Simulation summary

| formula | symmetry | method | volume [Å^3/atom] |
|---|---|---|---|
| rubidium actinium palladium hydride (RbAcPd₂H₆) | C2/c | r2SCAN meta-GGA | 17 |
| calcium platinum copper boride (CaPt₆CuB₂) | P6/mmm | r2SCAN meta-GGA | 15 |